Simulation summary

## monoclinic hafnium dioxide in P21/c, no. 14, Cd-on-Hf substitution, charge -1, spin 1/2, about C1 symmetry, nucleus: Hf with 7 O at 2.08 to 2.16 Å, 2.08 Å from the atom with the most spin
DD-PBE0 on HSE06 geometries results
remark: this charge is never the stable one
net spin on the atom (in its Voronoi cell): -0.016 electrons

## hafnium zirconate in Pc, no. 7, complex of a Sr-on-Hf substitution and a Sr-on-Hf substitution, polar orthorhombic phase, Hf and Zr in alternate (001) planes, charge -1, spin 1/2, about C1 symmetry, nucleus: Sr with 8 O at 2.22 to 2.70 Å, part of the defect, 2.28 Å from the atom with the most spin
DD-PBE0 on HSE06 geometries results
remark: this charge is never the stable one
net spin on the atom (in its Voronoi cell): 0.025 electrons

## 4H-carborundum, Pd-on-Si substitution, 4H polytype, charge +1, spin 1/2, on the hexagonal site of Si, about C3v symmetry, nucleus: C with 3 Si at 1.86 Å and 1 Pd at 2.09 Å, with the most spin
r2SCAN on HSE06 geometries results
net spin on the atom (in its Voronoi cell): 0.337 electrons

## zinc blende gallium(III) phosphide, Au-on-Ga substitution, charge -1, spin 1/2, about Cs symmetry, nucleus: P with 4 Ga at 2.35 to 2.37 Å, 3.84 Å from the atom with the most spin
PBEsol on HSE06 geometries results
net spin on the atom (in its Voronoi cell): 0.018 electrons

## ZrSiO4 in I41/amd, Al on Si's site next to Y on Zr's site, charge -1, spin 1/2, about Cs symmetry, nucleus: Si with 4 O at 1.62 to 1.63 Å, 3.41 Å from the atom with the most spin
r2SCAN on HSE06 geometries results
net spin on the atom (in its Voronoi cell): -0.001 electrons

## cubic yttrium(III) oxide, Zn-on-Y substitution, charge 0, spin 1/2, on the Y site with 6 O at a mean 2.28 Å, about C1 symmetry, nucleus: Y with 6 O at 2.23 to 2.37 Å, 2.37 Å from the atom with the most spin
PBEsol on HSE06 geometries results
remark: a lower, rearranged state exists
net spin on the atom (in its Voronoi cell): -0.005 electrons

## diamond cubic elemental silicon in Fd-3m, no. 227, Bi–vacancy pair, charge +1, spin 1, about Cs symmetry, nucleus: Si with 4 Si at 2.36 Å, 5.92 Å from the atom with the most spin, mean of 2 alike
PBEsol on HSE06 geometries results
remark: the ground state is unsure; not a gapped ground state in this method
net spin on the atom (in its Voronoi cell): 0.017 electrons

## wurtzite gallium(III) nitride, complex of a S-on-N substitution and a Fe-on-Ga substitution, charge +1, spin 5/2, about C3v symmetry, nucleus: Ga with 4 N at 1.93 to 1.96 Å, 2.92 Å from the atom with the most spin, mean of 3 alike
HSE06 hybrid DFT results
net spin on the atom (in its Voronoi cell): 0.006 electrons
net s spin on the atom (in its PAW sphere): 0.002 electrons
net p spin on the atom (in its PAW sphere): 0.003 electrons
net d spin on the atom (in its PAW sphere): 0.004 electrons

## zinc blende SiGe in F-43m, no. 216, Ta-on-Si substitution, an ordered alloy, charge -1, spin 1, about Td symmetry, nucleus: Ge with 3 Si at 2.39 Å and 1 Ta at 2.52 Å, 2.52 Å from the atom with the most spin, mean of 4 alike
DD-PBE0 on HSE06 geometries results
net spin on the atom (in its Voronoi cell): 0.051 electrons

## diamond-cubic germanium in Fd-3m, no. 227, Ti at an interstitial site, at the measured lattice, charge +1, spin 3/2, about Td symmetry, nucleus: Ti with 10 Ge at 2.57 to 2.88 Å, part of the defect and with the most spin
r2SCAN on HSE06 geometries results
net spin on the atom (in its Voronoi cell): 1.773 electrons

## hafnium orthosilicate in I41/amd, no. 141, complex of an Y-on-Hf substitution and a Si-on-Hf antisite defect, charge 0, spin 1/2, about Cs symmetry, nucleus: Hf with 8 O at 2.08 to 2.29 Å, 4.13 Å from the atom with the most spin
HSE06 hybrid DFT results
remark: a lower, rearranged state exists
net spin on the atom (in its Voronoi cell): 0.000 electrons

## zinc-blende InP in F-43m, In on P's site, charge -1, spin 1/2, about Cs symmetry, nucleus: In with 4 In at 2.63 to 2.79 Å, part of the defect and with the most spin
DD-PBE0 on HSE06 geometries results
net spin on the atom (in its Voronoi cell): 0.262 electrons

## alpha-Al2O3 in R-3c, Y on Al's site next to Zn on Al's site, charge +2, spin 3/2, about C1 symmetry, nucleus: Y with 8 O at 2.07 to 3.02 Å, part of the defect, 3.04 Å from the atom with the most spin
r2SCAN on HSE06 geometries results
remark: the ground state is unsure
net spin on the atom (in its Voronoi cell): 0.014 electrons

## rutile stannic oxide in P42/mnm, no. 136, complex of a Zn-on-Sn substitution and a Nb-on-Sn substitution, charge +1, spin 1, about C1 symmetry, nucleus: Sn with 6 O at 2.03 to 2.08 Å, 4.7 Å from the atom with the most spin
HSE06 hybrid DFT results
net spin on the atom (in its Voronoi cell): -0.001 electrons

## hexagonal La2O3 in P-3m1, Co on La's site, charge 0, spin 2, about Cs symmetry, nucleus: La with 7 O at 2.36 to 2.73 Å, 3.96 Å from the atom with the most spin, mean of 2 alike
PBEsol on HSE06 geometries results
net spin on the atom (in its Voronoi cell): 0.010 electrons

## wurtzite AlN in P63mc, Ir on Al's site, charge -2, spin 1, about C3v symmetry, nucleus: Ir with 4 N at 2.03 to 2.25 Å, part of the defect and with the most spin
r2SCAN on HSE06 geometries results
net spin on the atom (in its Voronoi cell): 1.270 electrons

## beta-trisilicon tetranitride, Ir at an interstitial site, charge +1, spin 1, about S6 symmetry, nucleus: Si with 4 N at 1.71 to 1.76 Å, 2.81 Å from the atom with the most spin, mean of 6 alike
PBEsol on HSE06 geometries results
net spin on the atom (in its Voronoi cell): -0.002 electrons

## zinc blende gallium(III) arsenide in F-43m, no. 216, W at an interstitial site, charge +1, spin 1/2, about C3v symmetry, nucleus: W with 4 Ga at 2.57 to 2.74 Å and 6 As at 2.78 to 2.89 Å, part of the defect and with the most spin
HSE06 hybrid DFT results
net spin on the atom (in its Voronoi cell): 0.735 electrons
net s spin on the atom (in its PAW sphere): 0.045 electrons
net p spin on the atom (in its PAW sphere): 0.001 electrons
net d spin on the atom (in its PAW sphere): 0.580 electrons

## monoclinic zirconium oxide, Os-on-Zr substitution, charge -1, spin 1/2, about C1 symmetry, nucleus: Os with 6 O at 2.01 to 2.21 Å, part of the defect and with the most spin
HSE06 hybrid DFT results
net spin on the atom (in its Voronoi cell): 0.821 electrons
net s spin on the atom (in its PAW sphere): 0.049 electrons
net p spin on the atom (in its PAW sphere): 0.006 electrons
net d spin on the atom (in its PAW sphere): 0.795 electrons
net f spin on the atom (in its PAW sphere): -0.003 electrons

## rutile (titania), Ta-on-Ti substitution, charge 0, spin 1/2, about C2v symmetry, nucleus: Ti with 6 O at 1.93 to 2.00 Å, 3.56 Å from the atom with the most spin, mean of 2 alike
PBEsol on HSE06 geometries results
remark: the defect's images may have set the spin's place
net spin on the atom (in its Voronoi cell): 0.026 electrons

## alpha-quartz SiO2 in P3221, Re on Si's site, charge +2, spin 1/2, about C2 symmetry, nucleus: Si with 4 O at 1.58 to 1.72 Å, 3.27 Å from the atom with the most spin, mean of 2 alike
PBEsol on HSE06 geometries results
net spin on the atom (in its Voronoi cell): 0.005 electrons

## diamond (carbon), complex of H at an interstitial site and substitutional S, charge 0, spin 1/2, about Cs symmetry, nucleus: C with 3 C at 1.51 to 1.54 Å and 1 S at 1.78 Å, 1.78 Å from the atom with the most spin
r2SCAN on HSE06 geometries results
net spin on the atom (in its Voronoi cell): 0.085 electrons